Task: estimate the B2GP-PLYP-D3(BJ)//ωB97X-D3(BJ) result for the gas-phase dissociation AsMe2(NHtBu) → AsMe(NHtBu) + CH3 (remark: not checked against measurements).
Answer: D_0 2.53 eV

Q: What does PBE0-D3(BJ)//ωB97X-D3(BJ) give for bond scission in a free V(NCO)₄ molecule to form V(NCO)₃ and NCO (remark: not checked against measurements; a structure keeps a stray imaginary mode)?
A: The D_0 is 3.29 eV.

Q: What does ωB97M-V//ωB97X-D3(BJ) give for the gas-phase reaction PdF(C5H7O2) → PdF + C5H7O2 (acac: acetylacetonato) (remark: not checked against measurements)?
A: The D_0 is 2.56 eV.

Q: What does PBE0-D3(BJ)//ωB97X-D3(BJ) give for the gas-phase dissociation MgCpCl → MgCp + Cl (remark: not checked against measurements)?
A: The D_0 is 4.77 eV.

Task: estimate the PBE0-D3(BJ)//ωB97X-D3(BJ) result for the gas-phase dissociation WCl5(OSiMe3) → WCl5 + OSiMe3 (remark: not checked against measurements).
Answer: D_0 3.50 eV

Task: estimate the B2GP-PLYP-D3(BJ)//ωB97X-D3(BJ) result for bond scission in a free AsH₂(NiPr₂) molecule to form AsH₂ and NiPr₂ (remark: not checked against measurements).
Answer: D_0 2.19 eV

Q: What does CCSD(T)//ωB97X-D3(BJ) give for gas-phase La(t-Bu)Cl₂ → LaCl₂ + t-Bu (remark: not checked against measurements)?
A: The D_0 is 2.59 eV.

Q: What does CCSD(T)//ωB97X-D3(BJ) give for the gas-phase dissociation Hf(iPr)Cl3 → Hf(iPr)Cl2 + Cl (remark: not checked against measurements)?
A: The D_0 is 5.48 eV.